Calculated properties

Rh5Sn intermetallic (Cmmm) / r2SCAN meta-GGA / formation enthalpy: -0.2 eV atom⁻¹
Ca2PdIn8 intermetallic (P4/mmm) / AM05 (remark: doubtful: it includes the strain energy of another functional's geometry) / formation enthalpy: -0.4 eV atom⁻¹